DFT results

H3 K1 Mn1 (P6_3/mmc, No. 194); HSE; ΔEf: -0.16 eV atom⁻¹
Cr2 Cs1 F6 Rb1 (P4/m, No. 83); r2SCAN+U; ΔEf: -2.88 eV atom⁻¹
Al1 Cu1 K2 Sb2 (Pmma, No. 51), spin polarization neglected; GGA-PBE; ΔEf: -0.30 eV atom⁻¹
K2PbCoO4 (C2); r²SCAN; ΔEf: -1.37 eV atom⁻¹
Pt4 Rb1 Sb2 (Cmmm, No. 65); r2SCAN+rVV10; ΔEf: -0.36 eV atom⁻¹
Be1 Rh2 Ti1 (P4/mmm, No. 123); r²SCAN; ΔEf: -0.82 eV atom⁻¹
zinc-blende calcium selenide; r²SCAN; ΔEf: -2.02 eV atom⁻¹ [experiment: CaSe (Fm-3m): formation enthalpy = -88 kcal/mol (298 K)]
AlB2-type tungsten diboride (P6/mmm, No. 191); r²SCAN; ΔEf: -0.05 eV atom⁻¹
ScSbTe3 (R3m); r2SCAN+D4; ΔEf: -0.77 eV atom⁻¹
Al1 I4 Tl1 (I-4, No. 82); r2SCAN+rVV10; ΔEf: -0.75 eV atom⁻¹
Al1 La1 Pt1 (Pnma, No. 62); r²SCAN; ΔEf: -1.12 eV atom⁻¹
Cs2 Li1 P1 (P6_3/mmc, No. 194); r2SCAN+rVV10; ΔEf: -0.42 eV atom⁻¹